{"compound": "atomic H on the Si-terminated C54-TiSi2(111) surface", "system": "axes a < b < c, the most weakly bound atom of an adsorbed layer of 10.3 H atoms/nm² (7 per cell), with the others left on the surface, most stable site", "method": "rev-vdW-DF2", "remark": "the clean surface is partly reconstructed; the layer reconstructs the surface, and other reconstructions may be lower", "lowest of the three vibrational frequencies of H (host atoms fixed) [cm^-1]": 664, "intermediate frequency among the three frozen-host vibrational modes of the hydrogen atom [cm^-1]": 952, "highest of the three vibrational frequencies of H (host atoms fixed) [cm^-1]": 1227}
{"compound": "subsurface interstitial H under the Ni-terminated δ-Ni2Si(100) surface", "system": "axes b < a < c, 1.9 H atoms/nm², most stable site 2.15 to 4.3 Å deep", "method": "rev-vdW-DF2", "lowest of the three vibrational frequencies of H (host atoms fixed) [cm^-1]": 338, "intermediate frequency among the three frozen-host vibrational modes of the hydrogen atom [cm^-1]": 780, "highest of the three vibrational frequencies of H (host atoms fixed) [cm^-1]": 1208}
{"compound": "additional H atom in a-Ta50N32O18", "system": "in one cell, at the most stable site, with nearby atoms Ta 1.94, Ta 1.97, O 2.28 Å away", "method": "r²SCAN", "remark": "a learned potential made the glass", "lowest of the three H vibrational frequencies with host atoms fixed [cm^-1]": 963, "partial-Hessian vibrational frequency (only the H atom displaced, middle of three modes) [cm^-1]": 1175, "highest of the three H vibrational frequencies with host atoms fixed [cm^-1]": 1442}
{"compound": "transition state for H penetration into the Cu(111) surface", "system": "the most weakly bound atom of an adsorbed layer of 15.8 H atoms/nm² (8 per cell), with the others left on the surface, between its most stable site up to 2.15 Å deep and that 2.15 to 4.3 Å deep", "method": "rev-vdW-DF2", "remark": "the saddle leads to a state with another adatom moved", "smaller of the two hydrogen normal-mode frequencies transverse to the reaction path with the host immobilized [cm^-1]": 1247, "higher frequency of the two H modes orthogonal to the reaction coordinate in a rigid host [cm^-1]": 1318}
{"compound": "atomic H on the Al-terminated Al3Ta(110) surface", "system": "1.4 H atoms/nm², most stable site", "method": "rev-vdW-DF2", "lowest of the three vibrational frequencies of H (host atoms fixed) [cm^-1]": 486, "intermediate frequency among the three frozen-host vibrational modes of the hydrogen atom [cm^-1]": 859, "highest of the three vibrational frequencies of H (host atoms fixed) [cm^-1]": 1105}
{"compound": "transition state for diffusion of H into the Al-terminated γ-TiAl(110) surface", "system": "indices of the four-atom cell, 1.5 H atoms/nm², between its most stable site on the surface and that up to 2.15 Å deep", "method": "rev-vdW-DF2", "smaller of the two hydrogen normal-mode frequencies transverse to the reaction path with the host immobilized [cm^-1]": 1421, "higher frequency of the two H modes orthogonal to the reaction coordinate in a rigid host [cm^-1]": 1701}
{"compound": "subsurface H interstitial in NiAl(110) (Al/Ni termination)", "system": "the most weakly bound atom of an adsorbed layer of 10.0 H atoms/nm² (7 per cell), with the others left on the surface, most stable site 2.15 to 4.3 Å deep", "method": "rev-vdW-DF2", "lowest of the three vibrational frequencies of H (host atoms fixed) [cm^-1]": 643, "intermediate frequency among the three frozen-host vibrational modes of the hydrogen atom [cm^-1]": 650, "highest of the three vibrational frequencies of H (host atoms fixed) [cm^-1]": 1587}
{"compound": "activated complex for hydrogen diffusion into the (110) face of IrAl terminated by aluminum and iridium", "system": "the most weakly bound atom of an adsorbed layer of 9.8 H atoms/nm² (5 per cell), with the others left on the surface, between its most stable site up to 2.15 Å deep and that 2.15 to 4.3 Å deep", "method": "rev-vdW-DF2", "smaller of the two hydrogen normal-mode frequencies transverse to the reaction path with the host immobilized [cm^-1]": 1489, "higher frequency of the two H modes orthogonal to the reaction coordinate in a rigid host [cm^-1]": 1626}
{"compound": "atomic H on the Si-terminated MnP-type RhSi(011) surface", "system": "axes b < a < c, 1.3 H atoms/nm², most stable site", "method": "rev-vdW-DF2", "lowest of the three vibrational frequencies of H (host atoms fixed) [cm^-1]": 466, "intermediate frequency among the three frozen-host vibrational modes of the hydrogen atom [cm^-1]": 875, "highest of the three vibrational frequencies of H (host atoms fixed) [cm^-1]": 1318}
{"compound": "additional H atom in a-Mo2C", "system": "in one cell, at the most stable site, with nearby atoms Mo 1.97, Mo 2.01, Mo 2.07, Mo 2.07, Mo 2.08, Mo 2.14 Å away", "method": "r²SCAN", "remark": "a learned potential made the glass", "lowest of the three H vibrational frequencies with host atoms fixed [cm^-1]": 742, "partial-Hessian vibrational frequency (only the H atom displaced, middle of three modes) [cm^-1]": 905, "highest of the three H vibrational frequencies with host atoms fixed [cm^-1]": 1240}
{"compound": "subsurface H_i below the stepped Ir(211) surface", "system": "1.4 H atoms/nm², most stable site up to 2.15 Å deep", "method": "rev-vdW-DF2", "lowest of the three vibrational frequencies of H (host atoms fixed) [cm^-1]": 658, "intermediate frequency among the three frozen-host vibrational modes of the hydrogen atom [cm^-1]": 1155, "highest of the three vibrational frequencies of H (host atoms fixed) [cm^-1]": 1210}
{"compound": "interstitial H atom beneath the NiSi2(111) surface with Si termination", "system": "2.0 H atoms/nm², most stable site up to 2.58 Å deep", "method": "rev-vdW-DF2", "lowest of the three vibrational frequencies of H (host atoms fixed) [cm^-1]": 905, "intermediate frequency among the three frozen-host vibrational modes of the hydrogen atom [cm^-1]": 907, "highest of the three vibrational frequencies of H (host atoms fixed) [cm^-1]": 1517}
{"compound": "transition state for H penetration into the Pt(111) surface", "system": "2.1 H atoms/nm², between its most stable site up to 2.15 Å deep and that 2.15 to 4.3 Å deep", "method": "rev-vdW-DF2", "smaller of the two hydrogen normal-mode frequencies transverse to the reaction path with the host immobilized [cm^-1]": 1335, "higher frequency of the two H modes orthogonal to the reaction coordinate in a rigid host [cm^-1]": 1341}
{"compound": "atomic H on the stepped Ru(10-15) surface", "system": "1.0 H atoms/nm², most stable site", "method": "rev-vdW-DF2", "lowest of the three vibrational frequencies of H (host atoms fixed) [cm^-1]": 352, "intermediate frequency among the three frozen-host vibrational modes of the hydrogen atom [cm^-1]": 1054, "highest of the three vibrational frequencies of H (host atoms fixed) [cm^-1]": 1298}
{"compound": "additional H atom in a-Ti60Ni40", "system": "in one cell, at the most stable site, with nearby atoms Ti 1.88, Ti 1.90, Ti 1.92, Ti 1.93 Å away", "method": "r²SCAN", "remark": "a learned potential made the glass", "lowest of the three H vibrational frequencies with host atoms fixed [cm^-1]": 1094, "partial-Hessian vibrational frequency (only the H atom displaced, middle of three modes) [cm^-1]": 1213, "highest of the three H vibrational frequencies with host atoms fixed [cm^-1]": 1294}
{"compound": "the transition state for diffusion of H into the Mo(110) surface", "system": "the most weakly bound atom of an adsorbed layer of 14.3 H atoms/nm² (8 per cell), with the others left on the surface, between its most stable site up to 2.15 Å deep and that 2.15 to 4.3 Å deep", "method": "rev-vdW-DF2", "smaller of the two hydrogen normal-mode frequencies transverse to the reaction path with the host immobilized [cm^-1]": 1363, "higher frequency of the two H modes orthogonal to the reaction coordinate in a rigid host [cm^-1]": 2020}
{"compound": "transition state for H diffusion into Al-terminated RuAl(100)", "system": "the most weakly bound atom of an adsorbed layer of 9.8 H atoms/nm² (7 per cell), with the others left on the surface, between its most stable site up to 2.15 Å deep and that 2.15 to 4.3 Å deep", "method": "rev-vdW-DF2", "smaller of the two hydrogen normal-mode frequencies transverse to the reaction path with the host immobilized [cm^-1]": 1436, "higher frequency of the two H modes orthogonal to the reaction coordinate in a rigid host [cm^-1]": 1936}
{"compound": "additional H atom in a-Pd78Cu6Si16", "system": "in one cell, at the most stable site, with nearby atoms Pd 1.80, Pd 1.84, Pd 1.92, Pd 1.99 Å away", "method": "r²SCAN", "remark": "a learned potential made the glass", "lowest of the three H vibrational frequencies with host atoms fixed [cm^-1]": 532, "partial-Hessian vibrational frequency (only the H atom displaced, middle of three modes) [cm^-1]": 762, "highest of the three H vibrational frequencies with host atoms fixed [cm^-1]": 882}
{"compound": "subsurface H interstitial in Rh(100)", "system": "1.7 H atoms/nm², most stable site up to 2.15 Å deep", "method": "rev-vdW-DF2", "lowest of the three vibrational frequencies of H (host atoms fixed) [cm^-1]": 650, "intermediate frequency among the three frozen-host vibrational modes of the hydrogen atom [cm^-1]": 654, "highest of the three vibrational frequencies of H (host atoms fixed) [cm^-1]": 655}
{"compound": "transition state for H diffusion into Si-terminated IrSi(011)", "system": "axes b < a < c, the most weakly bound atom of an adsorbed layer of 10.2 H atoms/nm² (8 per cell), with the others left on the surface, between its most stable site up to 2.15 Å deep and that 2.15 to 4.3 Å deep", "method": "rev-vdW-DF2", "remark": "a whole plane shifted sideways, so it may depend on the slab's size", "smaller of the two hydrogen normal-mode frequencies transverse to the reaction path with the host immobilized [cm^-1]": 1281, "higher frequency of the two H modes orthogonal to the reaction coordinate in a rigid host [cm^-1]": 1805}
{"compound": "additional H atom in a-Ti35Al15N50", "system": "in one cell, at the most stable site, with nearby atoms Al 1.84, Ti 1.92, Ti 2.06 Å away", "method": "r²SCAN", "remark": "a learned potential made the glass", "lowest of the three H vibrational frequencies with host atoms fixed [cm^-1]": 647, "partial-Hessian vibrational frequency (only the H atom displaced, middle of three modes) [cm^-1]": 1162, "highest of the three H vibrational frequencies with host atoms fixed [cm^-1]": 1412}
{"compound": "transition state for H diffusion into Si-terminated Mo3Si(110)", "system": "1.5 H atoms/nm², between its most stable site on the surface and that up to 2.15 Å deep", "method": "rev-vdW-DF2", "smaller of the two hydrogen normal-mode frequencies transverse to the reaction path with the host immobilized [cm^-1]": 1332, "higher frequency of the two H modes orthogonal to the reaction coordinate in a rigid host [cm^-1]": 1817}
{"compound": "atomic H on the ferromagnetic Ni(111) surface", "system": "2.1 H atoms/nm², most stable site", "method": "rev-vdW-DF2", "lowest of the three vibrational frequencies of H (host atoms fixed) [cm^-1]": 858, "intermediate frequency among the three frozen-host vibrational modes of the hydrogen atom [cm^-1]": 861, "highest of the three vibrational frequencies of H (host atoms fixed) [cm^-1]": 1130}
{"compound": "transition state for H penetration into the W(110) surface", "system": "the most weakly bound atom of an adsorbed layer of 15.8 H atoms/nm² (9 per cell), with the others left on the surface, between its most stable site on the surface and that up to 2.15 Å deep", "method": "rev-vdW-DF2", "remark": "rough, as the saddle is mainly a motion of other atoms; the saddle leads to a state with another adatom moved", "smaller of the two hydrogen normal-mode frequencies transverse to the reaction path with the host immobilized [cm^-1]": 1194, "higher frequency of the two H modes orthogonal to the reaction coordinate in a rigid host [cm^-1]": 1699}
{"compound": "transition state for H diffusion into Si-terminated TaSi2(10-12)", "system": "1.0 H atoms/nm², between its most stable site up to 2.15 Å deep and that 2.15 to 4.3 Å deep", "method": "rev-vdW-DF2", "smaller of the two hydrogen normal-mode frequencies transverse to the reaction path with the host immobilized [cm^-1]": 460, "higher frequency of the two H modes orthogonal to the reaction coordinate in a rigid host [cm^-1]": 2143}
{"compound": "interstitial H atom beneath the CoSi2(111) surface with Si termination", "system": "2.0 H atoms/nm², most stable site 2.58 to 5.16 Å deep", "method": "rev-vdW-DF2", "lowest of the three vibrational frequencies of H (host atoms fixed) [cm^-1]": 588, "intermediate frequency among the three frozen-host vibrational modes of the hydrogen atom [cm^-1]": 604, "highest of the three vibrational frequencies of H (host atoms fixed) [cm^-1]": 2016}
{"compound": "additional H atom in a-WN", "system": "in one cell, at the most stable site, with nearby atoms N 1.03, N 2.38, N 2.49 Å away", "method": "r²SCAN", "remark": "a learned potential made the glass", "lowest of the three H vibrational frequencies with host atoms fixed [cm^-1]": 759, "partial-Hessian vibrational frequency (only the H atom displaced, middle of three modes) [cm^-1]": 925, "highest of the three H vibrational frequencies with host atoms fixed [cm^-1]": 3289}
{"compound": "subsurface H interstitial in Nb(110)", "system": "1.6 H atoms/nm², most stable site 2.15 to 4.3 Å deep", "method": "rev-vdW-DF2", "lowest of the three vibrational frequencies of H (host atoms fixed) [cm^-1]": 999, "intermediate frequency among the three frozen-host vibrational modes of the hydrogen atom [cm^-1]": 1410, "highest of the three vibrational frequencies of H (host atoms fixed) [cm^-1]": 1418}
{"compound": "additional H atom in a-Pd80Si20", "system": "in one cell, at the most stable site, with nearby atoms Pd 1.78, Pd 1.81, Pd 1.85, Pd 1.87 Å away", "method": "r²SCAN", "remark": "a learned potential made the glass", "lowest of the three H vibrational frequencies with host atoms fixed [cm^-1]": 681, "partial-Hessian vibrational frequency (only the H atom displaced, middle of three modes) [cm^-1]": 851, "highest of the three H vibrational frequencies with host atoms fixed [cm^-1]": 1114}
{"compound": "additional H atom in a-Ti42Si8N50", "system": "in one cell, at the most stable site, with nearby atoms Si 1.50, Ti 2.19, N 2.40 Å away", "method": "r²SCAN", "remark": "a learned potential made the glass", "lowest of the three H vibrational frequencies with host atoms fixed [cm^-1]": 760, "partial-Hessian vibrational frequency (only the H atom displaced, middle of three modes) [cm^-1]": 938, "highest of the three H vibrational frequencies with host atoms fixed [cm^-1]": 2074}